First-principles data

TaSiCSn in Pmm2, #25 / GGA-PBEsol / optical reflectance for 589 nm light 47.72 % / refractive index n (λ = 589 nm) 3.019 / extinction coefficient κ (λ = 589 nm) 2.636 / refractive index n (λ = 193 nm) 1.796 / extinction coefficient κ (λ = 193 nm) 2.362
Ga5AlN3Sb3 in Cm / GGA-PBEsol / electronic density of states near the Fermi level (within about 0.4 eV) 0.216 states/eV per atom